| Formula | Symmetry | Case | Method | Remark | Substitutional energy [eV] |
|---|---|---|---|---|---|
| B2Mo3 | P4/mbm, #127 | Al_Mo defect (6-fold site), 1-in-18 replacement | MACE-MPA-0 (machine-learned potential) | - | 0.5 |
| Cu2HgSnTe4 | I-42m | Sb substituting for Sn, 1 in 4 | GAM | - | 0.7 |
| MgNi6Ti5 | C2/m, #12 | Ta_Ti defect (site 2 of 3), 1-in-10 replacement | BEEF-vdW | doubtful: it includes the strain energy of another functional's geometry | 0.6 |
| Cd2HgSe2Te | Cm, #8 | P_Se defect (next to 2 Cd and 2 Hg), 1-in-12 replacement | r2SCAN | - | 1.7 |
| C5N3Zr8 | R-3m, #166 | S_C defect (site 2 of 3), 1-in-10 replacement | r2SCAN | - | 0.0 |
| tetradymite-type Bi2Te2Se | R-3m | Re substituting for Bi, 1 in 14 | mBEEF | doubtful: it includes the strain energy of another functional's geometry | 2.6 |
| 4Hb-TaS2 | P63/mmc | N substituting for S (site 1 of 2), 1 in 24 | r²SCAN+D3(BJ) | - | 0.7 |
| Cd4GeSe6 | Cc, #9 | In_Cd defect (site 2 of 4), 1-in-16 replacement | PBEsol | - | 0.5 |
| La4Ge2As | I-42d | Si substituting for As, 1 in 4 | r2SCAN | - | 1.8 |
| CoFePd6 | P4/mmm, #123 | Ni_Co defect, 1-in-4 replacement | PBEsol | doubtful | -0.2 |
| GaNO2Zn2 | Cmc21, #36 | Ge_Ga defect, 1-in-6 replacement | MACE-MPA-0+D3(BJ) (machine-learned potential) | - | 1.2 |
| C5MoSi2Ti2 | R3m, #160 | Ga_Si defect (site 2 of 2), 1-in-8 replacement | r2SCAN | - | 1.1 |
| Mg2RhZr | F-43m, #216 | In_Mg defect (next to 4 Mg and 4 Zr), 1-in-16 replacement | MACE-MPA-0 (machine-learned potential) | - | -0.3 |
| BaCuIr | C2/m, #12 | La_Ba defect, 1-in-12 replacement | HSE06 | - | -0.8 |
| C2N3Nb2Ti3 | I4/mmm, #139 | O_N defect (next to 2 Nb and 4 Ti), 1-in-15 replacement | vdW-DF2 | doubtful: it includes the strain energy of another functional's geometry | -2.4 |
| Ga7Te10 | R32, #155 | Co_Te defect (site 2 of 5), 1-in-20 replacement | BEEF-vdW | doubtful: it includes the strain energy of another functional's geometry | 1.9 |